First-principles data

rhombohedral Cd$_{2}$TeS (R3m), (01$\bar{1}$8)-oriented surface; r2SCAN; E$_{surf}$: 0.3 J m-2
cubic HfW$_{2}$O$_{8}$; r2SCAN; E$_{f}$: -2.7 eV atom⁻¹
cubic YSc$_{6}$Se$_{8}$ (Fm$\bar{3}$m); PBEsol; volume per atom: 21 Å³/atom
Y4Rh3 (I-43d); r2SCAN; volume per atom: 23 Å³/atom
orthorhombic MgNb$_{2}$O$_{4}$ (Pnnm); HSE06; calculated VBM–CBM gap: 2.2 eV
SrPt2As2 (Pbcn); HSE06; net magnetic moment μ: 0.0 Bohr magnetons per atom
tetragonal ScVIr$_{2}$Sb$_{2}$ (I$\bar{4}$2d); r²SCAN with the gap of HSE06, with independent particles; extinction coefficient k of the film at 365 nm: 2.55; n (film, λ = 365 nm): 3.86
tetragonal SrCu$_{4}$As$_{3}$ (P4/mmm); r2SCAN; volume per atom: 17 Å³/atom
trigonal Ni$_{2}$Cr$_{2}$Ge$_{2}$O$_{9}$ (P$\bar{3}$c1); r²SCAN+U; volume per atom: 10 Å³/atom
zinc-blende CoN; r²SCAN, with independent particles; extinction coefficient k of the film at 193 nm: 1.47; n (film, λ = 193 nm): 1.17
tetragonal HgBeSe$_{2}$ (I$\bar{4}$2d); HSE06; E$_{f}$: -0.6 eV atom⁻¹
cubic Li$_{3}$AgTa$_{2}$Nb$_{2}$O$_{12}$ (Pn$\bar{3}$), (100)-oriented surface; r2SCAN; ionization energy: 6.0 eV